r2SCAN+rVV10 run on Ge2IF3 (C2221) finished: formation energy = -1.70 eV atom⁻¹
r2SCAN+rVV10 run on Rb2NaTaSe4 (Fddd) finished: formation energy = -1.19 eV atom⁻¹
r²SCAN run on Ba5(AsO4)3Cl (P63/m) finished: formation energy = -2.57 eV atom⁻¹
r2SCAN+rVV10 run on HgSb2 (I41/amd) finished: formation energy = 0.13 eV atom⁻¹
r²SCAN run on Sr2Zn3In4Al (P-4m2) finished: formation energy = -0.37 eV atom⁻¹
r²SCAN run on VFeRhIr (I-4m2) finished: formation energy = -0.37 eV atom⁻¹
r²SCAN run on LaCoRhSi2 (I-4m2) finished: formation energy = -0.87 eV atom⁻¹
r²SCAN run on Y4RuPd (C2/c) finished: formation energy = -0.47 eV atom⁻¹
r²SCAN run on MnNiSi (Pnma) finished: formation energy = -0.53 eV atom⁻¹
r²SCAN run on gadolinium thiophosphate (I41/acd) finished: formation energy = -1.22 eV atom⁻¹
r2SCAN+rVV10 run on PbSmInBr6 (P-31c) finished: formation energy = -1.43 eV atom⁻¹
r2SCAN+rVV10 run on CuV2F12 (P-1) finished: formation energy = -2.75 eV atom⁻¹
r²SCAN run on Na2Pt(BO3)2 (R-3) finished: formation energy = -1.94 eV atom⁻¹
r²SCAN run on Rb2CuCr4O14·2H2O (P-1) finished: formation energy = -1.63 eV atom⁻¹
r²SCAN run on Ir4Zn3Si (I4/mmm) finished: formation energy = -0.40 eV atom⁻¹
r²SCAN run on ScAs3O9 (Cc) finished: formation energy = -1.77 eV atom⁻¹